| Formula | System | Method | Shortest bond from adsorbate N to surface C [Å] |
|---|---|---|---|
| atomic N adsorbed on a free sheet of graphene | coverage 0.77 per nm² | r2SCAN+rVV10 | 1.46 |